Compound, Case, Theory, Remark, Result
(0001) face of beta-Si3N4 bearing 6.0 NH2 and 6.0 NH species per square nanometre, "surface N atom (bonded to H, N and 2 Si; donating an H bond to N; 1.4 Å below the adsorbate-free surface's top heavy atom) beside reacted XeF2 (split into Xe (with no bond to the surface), F (with no bond to the surface) and F (on Si)), adsorbed at an areal density of 0.67/nm²", r2SCAN on r2SCAN+rVV10 geometries, other products may be lower, "Bader charge of N (ground state) -1.40 e; Bader charge of N (with the core hole, counting its charge) -1.18 e"
AlN(10-10) with one NH2 on each surface Al atom and one H on each surface N atom, "surface N atom (bonded to 2 H and Al, and to Al of the adsorbate; donating 2 H bonds to N; level with the adsorbate-free surface's top heavy atom) beside the adsorbed product of the step N-AlEt2* + NH3 → N-AlEt(NH2)* + C2H6 (earlier: AlEt3 monomer binds at N-H and loses Et as C2H6), adsorbed at an areal density of 1.08/nm²", r2SCAN on r2SCAN+rVV10 geometries, the product may have lower forms, "Bader charge of N (ground state) -1.75 e; Bader charge of N (with the core hole, counting its charge) -1.49 e"
α-cristobalite SiO2(101) with 4.9 single silanols per nm², "N atom (in C6H19HfN4; bonded to 2 H and N, and to Si of the surface) of the adsorbed product of the step O-Hf(NEtMe)3* + N2H4 → O-Hf(NEtMe)2(NHNH2)* + HNEtMe (earlier: Hf(NEtMe)4 binds at O-H and loses NEtMe as HNEtMe), coverage 0.61 per nm²", r2SCAN on r2SCAN+rVV10 geometries, the product may have lower forms, "Bader charge of N (ground state) -0.90 e; Bader charge of N (with the core hole, counting its charge) -0.99 e; adsorbate's gain of Bader electrons with the core hole (which overstates the charge transfer) 0.15"